Calculated properties

formula, system, functional, remark, "core-level In 3d5/2 binding energy (from the vacuum level of the adsorbate-free surface, calibrated to one measured line) [eV]"
hydroxylated bixbyite In2O3(111) surface with 3.4 bridging OH groups per nm², "surface In atom (bonded to 5 O, and to O of the adsorbate; 1.3 Å below the adsorbate-free surface's top heavy atom) beside reacted acetylacetone (enol) (split into C5H7O2 (on In) and H (on O)), coverage 0.56 per nm²", HSE06 ΔSCF on r²SCAN+rVV10 geometries, "its calibration, in a metal, may not carry over; other products may be lower", 448.77